Task: estimate the r2SCAN result for the (110) surface of La4AgAl (P4/mmm) (8.2 Å film).
Answer: ⟨dNN⟩ 3.182 Å, slab thickness between the outermost nuclei 5.825 Å and shortest interatomic contact 3.132 Å

Q: What does HISS give for the (100) surface of GdTe2 (P4/nmm) (6.6 Å film)?
A: The total magnetic moment per atom is 2.38 μ_B/atom.

Task: estimate the optB88-vdW result for Sb substituting for Sn in La4SnSe3 (I4/mmm) (1 in 4).
Answer: density of states within about 0.4 eV of the Fermi energy 0.453 states/eV per atom

Q: What does r2SCAN give for a Zn atom occupying an Al lattice site (Zn_Al) (site 2 of 2) in tetragonal ordered LaIn₀.₂Al₀.₈ (No. 123) (1/16 substitution)?
A: The density of states within about 0.4 eV of the Fermi energy is 0.519 states/eV per atom.

Q: What does BEEF-vdW give for the tetragonal MgTi₂Ir₂ (100) surface (No. 127) (11.1 Å thick film)?
A: The work function φ is 4.12 eV.

Task: estimate the HISS result for a Pd atom occupying an Ag lattice site (Pd_Ag) (site 3 of 4) in trigonal Co₃Ag₂ (No. 156) (x_Pd = 25%) (remark: doubtful: the cell isn't fully relaxed).
Answer: density of states within about 0.4 eV of the Fermi energy 0.237 states/eV per atom, spin polarization around the Fermi energy -3.42 %, total spin moment per cell 13.05 μB and largest on-site spin moment 2.375 μB

Q: What does PBEsol give for a N atom occupying an O lattice site (N_O) (site 1 of 2) in tetragonal Nb₄O₅ (No. 137) (x_N = 10%)?
A: The density of states within about 0.4 eV of the Fermi energy is 0.356 states/eV per atom.

Q: What does HSE06+D3(BJ) give for a sheet of Pt2Se3Te (P21/m) (1 layer) (remark: doubtful: this k-mesh is coarse for a metal)?
A: The CBM depth below vacuum is 4.70 eV.

Q: What does r2SCAN give for a (100)-cut slab of Ti₂Al₃ (~8 Å thick ({110} of the parent cubic lattice), outermost Al replaced by Si)?
A: The density of states within about 0.2 eV of the Fermi energy is 0.730 states/eV per atom.

Task: estimate the MACE-MPA-0 (machine-learned potential) result for tetragonal CeOBiS₂ (No. 129).
Answer: E_f -1.79 eV/atom

Q: What does HSE06 give for an In atom occupying a Cd lattice site (In_Cd) (site 2 of 3) in triclinic Cd₃Zn₃SeTe₅ (No. 1) (1/6 substitution)?
A: The computed widest band gap in the vicinity of the Fermi level is 0.998 eV and the computed HOMO-LUMO gap is 0.000 eV.

Task: estimate the MACE-MPA-0 (machine-learned potential) result for monoclinic InGaAl₄P₂As₄ (No. 12).
Answer: modulus of rigidity (Hill average) 37.99 GPa, Young's modulus (Voigt–Reuss–Hill average) 99.07 GPa, maximum zone-centre phonon frequency ω_max of the modelled cell 244.4 cm^-1, energy relative to the composition-weighted average of GaAl₂PAs₂ and InAl₂PAs₂ in their Immm forms 0.845 meV/atom, Poisson's ratio (Voigt–Reuss–Hill average) 0.304 and polycrystalline longitudinal sound velocity 5.258 km/s

Task: estimate the LDA result for trigonal TiTa₂Mo₆ (No. 162) (remark: doubtful: it includes the strain energy of another functional's geometry).
Answer: E_f -0.11 eV/atom

Task: estimate the PBEsol result for monoclinic Ag₃Zn₃Al₂ (No. 12).
Answer: frequency of the lowest Γ-point optical mode (negative values denote imaginary frequencies) -25.83 cm^-1

Q: What does r2SCAN give for the trigonal AuInSb (112̄0) surface (No. 156) (12.2 Å thick film)?
A: The density of states within about 0.2 eV of the Fermi energy is 0.442 states/eV per atom.

Task: estimate the PBEsol result for a Cr atom occupying a Ge lattice site (Cr_Ge) in thortveitite-type indium germanate (1/8 substitution).
Answer: total spin moment per cell 2 μB and largest on-site spin moment 1.545 μB